DFT results

PW91 predicts that the (11-20) face of InAlPSb in No. 160 (8.6 Å thin film) (remark: doubtful: it includes the strain energy of another functional's geometry) has a specific surface energy of 0.56 J/m². rigid-ion Morse (force field) predicts that the (1 1 1) face of cuprite (Cu2O) (9.8 Å thin film) has a specific surface energy of 0.72 J/m². vdW-DF-C09 predicts that the (1 1 1) face of cuprite-type Ag2O in No. 224 (8.0 Å thin film) (remark: doubtful: it includes the strain energy of another functional's geometry) has a specific surface energy of 0.79 J/m². DFT-LDA gives the (100) surface of Si3C2Ge in I-4m2 (9.8 Å film) (remark: doubtful: it includes the strain energy of another functional's geometry) a specific surface energy of 1.30 J/m².